Compound & Space group & Case & Functional & Remark & Result \\
\hline
B$_4$P$_3$Bi & I$\bar{4}$2m & - & HSE & - & volume 13.2 Å³/atom \\
Fe$_2$Mg$_2$OTe$_3$ & P$\bar{4}$m2 & spins parallel & GGA-PBEsol & - & largest atomic spin magnetic moment 2.745 Bohr magnetons; mean density of states in a window of roughly ±0.4 eV centred on E$_F$ 0.960 states/eV per atom; near-E$_F$ spin polarization -61.76 % \\
MnIr$_4$CuGa$_2$ & P4/mmm & - & GGA-PBEsol & not the ground state & magnetic moment per atom 0.42 μ_B/atom \\
Cr$_5$Al$_2$CN$_2$ & R$\bar{3}$m & - & HSE & not the ground state & mean density of states in a window of roughly ±0.2 eV centred on E$_F$ 0.229 states/eV per atom; near-E$_F$ spin polarization -33.51 %; largest atomic spin magnetic moment 2.586 Bohr magnetons \\
CaLa$_3$Ni$_2$Si$_2$ & P1 & on the lattice of CaLa3Pt2Si2 & GGA-PBEsol & - & mean density of states in a window of roughly ±0.4 eV centred on E$_F$ 0.885 states/eV per atom \\
MnCu14Sn & P4/mmm & on the lattice of MnNi14Sn & GGA-PBEsol & - & magnetic moment per atom 0.25 μ_B/atom \\
Pb$_3$ZrTi$_2$O$_9$ & Pm & +2.4% uniaxial strain along [001] & B3LYP & - & computed electronic band gap 3.79 eV \\
ordered CaGe$_2$Se$_{1.5}$S$_{1.5}$ & P2/m & - & GGA-PBEsol & - & density ρ 4.471 g cm⁻³; nearest-neighbor distance averaged over all atoms 2.770 angstrom; a-axis lattice constant 6.829 angstrom; lattice parameter b 3.941 angstrom; length of lattice vector c 9.711 angstrom; ∠(a, c) of the conventional cell 90.00 degrees \\
ScInPo2 & P-3m1 & - & SG4 & - & volume 31.5 Å³/atom \\
Fe$_7$InN$_2$ & Fm$\bar{3}$m & - & LDA & - & computed electronic band gap 0.00 eV \\
xenon (Xe) & P6$_3$/mmc & at 4 GPa & r2SCAN+D3(BJ) & - & volume 42.1 Å³/atom \\
Ni10HgAu & C2/m & +2.25% shear strain between [010] and [100] & GGA-PBEsol & - & mean density of states in a window of roughly ±0.4 eV centred on E$_F$ 1.503 states/eV per atom; near-E$_F$ spin polarization -56.07 %; largest atomic spin magnetic moment 0.569 Bohr magnetons; E$_{strained}$ − E$_{unstrained}$ 1.923 meV atom⁻¹; shear stress 2.423 GPa \\